a-InGaZnO4 model prepared by cooling at 270 K/ps, O atom (bonded to 3 In and 1 Zn; 2.46 Å from the defect) at an O vacancy holding one H (charge -1; as H on metal; the missing O was bonded to 1 In, 1 Ga and 2 Zn; nearest metals Zn at 1.7 Å, Zn at 1.8 Å, Ga at 1.8 Å, In at 2.6 Å and Zn at 3.3 Å)
functional: DFT (r2SCAN)
remark: such values missed their lab check; a learned potential made the glass; it may ionize in a larger cell; metals trap two of the electrons, and in HSE06 such forms are almost never as stable as charge +1; the sign means little, as η is near 1
¹⁷O quadrupolar coupling constant C_Q: -2.48 MHz
EFG asymmetry parameter η: 0.91